Calculated properties

- ZrTiNb2N2 (Pm), on the lattice of ZrTiMo2N2: r2SCAN meta-GGA density of states within about 0.2 eV of the Fermi level 0.364 states/eV per atom, Drude plasma energy (mean over directions) 2.991 eV, resistivity times mean free path, ρλ (mean over directions) 21.72 10⁻¹⁶ Ω m²
- Hf2Ge (I4/mcm): AM05 density of states within about 0.2 eV of the Fermi level 0.386 states/eV per atom
- MgSc3Co2 (P4/mmm): HSE06 hybrid DFT (remark: doubtful) density of states within about 0.2 eV of the Fermi level 0.362 states/eV per atom, spin polarisation near the Fermi level 68.44 %
- Cu7Co (Fm-3m), fixed Rh7Co cell: r2SCAN meta-GGA density of states within about 0.2 eV of the Fermi level 0.343 states/eV per atom, spin polarisation near the Fermi level -5.22 %, largest spin moment on one atom 2.030 μB
- SrCaPt2Ga (Imm2), (010) biaxial strain, ε = -1%: DFT (PBEsol) density of states within about 0.2 eV of the Fermi level 0.397 states/eV per atom, energy relative to the unstrained cell 2.067 meV/atom, mean in-plane stress, positive in tension -1.503 GPa
- La3SbTe2 (Immm): OFR2 density of states within about 0.2 eV of the Fermi level 0.584 states/eV per atom
- CaAg2 (Imma), (010) biaxial strain, ε = +3%: r²SCAN+D3(BJ)-ATM density of states within about 0.2 eV of the Fermi level 0.345 states/eV per atom, energy relative to the unstrained cell 14.65 meV/atom, mean in-plane stress, positive in tension 3.356 GPa
- CaZnGe (P4/nmm): WC density of states within about 0.2 eV of the Fermi level 0.174 states/eV per atom
- Mg2Zn3Se5 (I4/mmm): DFT (PBEsol) density of states within about 0.2 eV of the Fermi level 0.205 states/eV per atom, shear modulus (Hill average) 41.19 GPa, Young's modulus (Hill average) 104.1 GPa, elastic constant C11 127.9 GPa, elastic constant C12 48.33 GPa, elastic constant C13 45.44 GPa
- Ta2BeNb3 (R-3m): HSE06 hybrid DFT density of states within about 0.2 eV of the Fermi level 0.603 states/eV per atom
- TaAg2Ga3 (P4mm): AM05+SOC (remark: doubtful) density of states within about 0.2 eV of the Fermi level 0.434 states/eV per atom
- PtAg (P-6m2): HSE06 hybrid DFT density of states within about 0.2 eV of the Fermi level 0.295 states/eV per atom, mean Fermi velocity 11.91 10⁵ m/s
- HfNbAsP (P-6m2): r2SCAN meta-GGA density of states within about 0.2 eV of the Fermi level 0.415 states/eV per atom
- Zr5TaSi4 (P4/m): r2SCAN meta-GGA density of states within about 0.2 eV of the Fermi level 0.595 states/eV per atom
- MnFePd (I4mm): optB88-vdW (remark: not the ground state) density of states within about 0.2 eV of the Fermi level 0.892 states/eV per atom, mean Fermi velocity 2.610 10⁵ m/s, spin polarisation near the Fermi level -41.20 %, largest spin moment on one atom 3.403 μB
- PdCu4Sb (F-43m), pressurized to 4 GPa: r²SCAN+rVV10 density of states within about 0.2 eV of the Fermi level 0.375 states/eV per atom
- CaLaCuGa (F-43m): rVV10 density of states within about 0.2 eV of the Fermi level 0.717 states/eV per atom, mean Fermi velocity 4.231 10⁵ m/s
- W2RuNi (Pmm2): HSE06 hybrid DFT (remark: doubtful: the average over energy may be far from the value at the Fermi level itself, and can even change the other way) density of states within about 0.2 eV of the Fermi level 0.631 states/eV per atom
- Zn2In3 (P-3m1): DFT (PBEsol) density of states within about 0.2 eV of the Fermi level 0.393 states/eV per atom, Drude plasma energy (mean over directions) 8.427 eV, Drude plasma energy (in the basal plane) 7.956 eV, Drude plasma energy (along c) 9.297 eV, resistivity times mean free path, ρλ (mean over directions) 9.244 10⁻¹⁶ Ω m², resistivity times mean free path, ρλ (in the basal plane) 10.04 10⁻¹⁶ Ω m²
- NbNi2 (Fd-3m): vdW-DF density of states within about 0.2 eV of the Fermi level 1.837 states/eV per atom
- TaPtSi (P63mc): HSE12 density of states within about 0.2 eV of the Fermi level 0.401 states/eV per atom
- YTiP2 (R-3m): WC density of states within about 0.2 eV of the Fermi level 0.557 states/eV per atom, mean Fermi velocity 4.059 10⁵ m/s
- Mg2Pd3Ga (P-3m1): r²SCAN-L density of states within about 0.2 eV of the Fermi level 0.394 states/eV per atom
- germanium ditelluride (P-3m1): HISS density of states within about 0.2 eV of the Fermi level 0.447 states/eV per atom, mean Fermi velocity 11.96 10⁵ m/s